First-principles data

DFT (r2SCAN) predicts that In on Si's site at the Si core of the basal 90° Shockley partial in SiC in P63mc (4H polytype, Burgers vector 1/3⟨1-100⟩, line along ⟨11-20⟩, glide plane (0001), core structure: glide set, with the single-period reconstruction, one defect per 12.3 Å of line) (remark: not checked against measurements) has a Fermi level above the bulk VBM at which the defect at the core changes between charge states +1 and -1 of 0.83 eV and a Fermi level above the bulk VBM at which the defect in the bulk changes between charge states 0 and -1 of 0.22 eV.